TiGe2O6 (Pnnm, #58) by r2SCAN => net magnetization 0.00 μB/atom
Tl23Hg(P2O7)6 (P3, #143) by r2SCAN => net magnetization 0.00 μB/atom
Ba2LuTaO6 (I4/m) by r2SCAN => net magnetization 0.00 μB/atom
CsNi2B2 (P2_1/c, #14) by r2SCAN => net magnetization 0.00 μB/atom
B4As3P (P-43m, #215) by HSE06 => net magnetization 0.00 μB/atom
Na3Mg2NbO6 (C2/m, #12) by PBEsol => net magnetization 0.00 μB/atom
NiCoTaTe2 (Pnma) by r2SCAN+rVV10 => net magnetization 0.00 μB/atom
CrTi5N6 (C2/m, #12) by r2SCAN => net magnetization 0.00 μB/atom
Hf2Ru5OsAl4 (P-3m1, #164) by r2SCAN (remark: the magnetic order is undecided) => net magnetization 0.00 μB/atom
Ru5Os3PdPt (R3m) by HSE06+D3 => net magnetization 0.00 μB/atom
Ti4Ir7Ge6 (Im-3m) by r2SCAN => net magnetization 0.00 μB/atom
Pa2Ni9P (Immm, #71) by r2SCAN => net magnetization 0.00 μB/atom